DFT results

HISS run on M'-LuTaO4 finished: theoretical widest DOS gap near the Fermi level EF = 6.523 eV, theoretical energy of the lowest unoccupied state relative to the highest occupied state = 6.523 eV
GGA-PBEsol run on NaAsS2 (C2/c), (001) surface, 13.7 Å film finished: surface energy γ = 0.2 J/m^2
TASK run on Na5AsO4Te (P4/nmm) (remark: doubtful) finished: reciprocal of the direction-averaged inverse hole effective mass = 2.411 m0
HSE12 run on Bi2Ge2O7 (C2/m) finished: theoretical band gap Eg = 3.5 eV
r2SCAN+D3(BJ) run on Re2SSeTe2 (P-1), sheet, 2 layers finished: reciprocal of the direction-averaged inverse hole effective mass = 1.974 m0
GGA-PBEsol run on HfNi2B2 (I4/mmm) finished: lowest zone-centre optic mode frequency (negative when imaginary) = 162.2 cm-1
DFT-LDA run on CaMnOS (Cmc2_1) (remark: not the ground state) finished: reciprocal of the direction-averaged inverse hole effective mass = 1.551 m0, max. atomic spin moment ms = 4.662 Bohr magnetons
r2SCAN meta-GGA run on Ba2SeTe (Pmmn) finished: arithmetic mean of the Voigt and Reuss shear moduli = 20.18 GPa, Young's modulus (Voigt–Reuss–Hill average) = 50.65 GPa, isotropic Poisson ratio (VRH) = 0.255, longitudinal sound velocity vl (polycrystalline) = 3.518 km/s, polycrystalline transverse sound velocity = 2.018 km/s, Debye temperature from elastic constants = 194.6 K
PET-OMat-S (machine-learned potential) run on YHfNi2Al4 (Amm2) finished: arithmetic mean of the Voigt and Reuss shear moduli = 62.18 GPa, Young's modulus (Voigt–Reuss–Hill average) = 156.8 GPa, isotropic Poisson ratio (VRH) = 0.260, longitudinal sound velocity vl (polycrystalline) = 5.574 km/s, polycrystalline transverse sound velocity = 3.172 km/s, Debye temperature from elastic constants = 411.9 K
r2SCAN meta-GGA run on GaAl5P2As4 (P3m1), neutral Al vacancy (site 2 of 5), 48-atom cell finished: average displacement of first-nearest-neighbor atoms away from the defect site = -0.032 Å, maximum atomic displacement in the host lattice = 0.041 Å
OFR2 run on HfPd4In3 (I4/mmm), neutral Pd-on-Hf antisite defect, 32-atom cell, from the pure elements (remark: doubtful: it includes the strain energy of another functional's geometry) finished: defect formation enthalpy ΔHf = 1.1 eV
PET-MAD-S 1.6 (machine-learned potential) run on La6Ag5Al (Cmmm) finished: K0 = 52 GPa
HSE06 hybrid DFT run on (110) RbNa2Bi surface (Fm-3m), 16.9 Å film finished: theoretical minimum direct band gap = 0.320 eV
GLLB-SC run on Be6CdHgS8 (F-43m) finished: electron band mass = 0.23 m0
HSE06+D3 run on FeC6Sn2N6 (P-3), sheet, 2 layers (remark: doubtful: the cell isn't fully relaxed) finished: ionization energy = 6.4 eV
GGA-PBEsol run on TaNb2Si2 (P4/mbm), (100) surface, 13.4 Å film finished: surface energy γ = 2.7 J/m^2
HSE06 hybrid DFT run on CoNiCu4 (P3m1) (remark: doubtful: it includes the strain energy of another functional's geometry) finished: formation energy = 0.0 eV atom⁻¹
HSE06 hybrid DFT run on (010) SrTlO2Br surface (P2_1/m), 8.7 Å film finished: surface energy γ = 0.3 J/m^2
r2SCAN meta-GGA run on (10-10) Sc2Fe3Cu surface (P6_3/mmc), 8.3 Å film finished: net spin moment = 1.1 Bohr magnetons per atom
GGA-PBEsol run on La4Pt3Ag (Pmm2), Au dopant on an Ag site, 1 in 4 finished: substitutional energy = -1.1 eV
GGA-PBEsol run on Y2PdAuAl4 (Amm2) (remark: without LO-TO splitting) finished: highest phonon wavenumber at q = 0 (without LO–TO splitting) = 363 cm-1
r2SCAN meta-GGA run on (10-11) Mn2Te3 surface (P6_3/mcm), 6.1 Å film finished: net spin moment = 1.4 Bohr magnetons per atom
GGA-PBEsol run on (010) Au3Ag4 surface (Immm), 6.1 Å film finished: work function Φ = 4.8 eV
r2SCAN meta-GGA run on MnZnGa2 (P4/mmm) finished: electronic DOS in a window of about ±0.4 eV centered on the Fermi energy = 0.240 states/eV per atom, max. atomic spin moment ms = 3.348 Bohr magnetons
HSE03 run on (10-10) GdCuCd surface (P-62m), 19.2 Å film finished: work function Φ = 3.1 eV
HISS run on HNiOCl (R3m), (010) surface, 8.1 Å film finished: theoretical band gap Eg = 5.0 eV
HSE03 run on SrNi4O8 (R-3m), Sb dopant on a Ni site (site 1 of 2), 1 in 8 finished: total magnetization of the cell = 5 Bohr magnetons, max. atomic spin moment ms = 1.728 Bohr magnetons
vdW-DF-C09 run on MgCd4O5 (I4/m) (remark: doubtful: it includes the strain energy of another functional's geometry) finished: formation energy = -1.7 eV atom⁻¹
r2SCAN meta-GGA run on YNiSiN (P4/nmm), (100) surface, 3.6 Å film finished: surface energy γ = 1.6 J/m^2
AM05 run on CaAl4 (I4/mmm), Cd dopant on a Ca site, 1 in 9 finished: electronic DOS in a window of about ±0.4 eV centered on the Fermi energy = 0.361 states/eV per atom
r2SCAN meta-GGA run on chalcopyrite CuBSe2 (I-42d), Mn substituting for B, 1 in 10 finished: total magnetization of the cell = 4.058 Bohr magnetons, max. atomic spin moment ms = 4.091 Bohr magnetons
GGA-PBEsol run on 15R-ZnS, Sb dopant on a S site (site 4 of 5), 6.67% Sb finished: cell parameter a = 3.806 Å, lattice constant c = 47.23 Å, average of the 4 shortest interatomic distances from the doping site = 2.545 Å, relative change in volume per atom = 2.660 %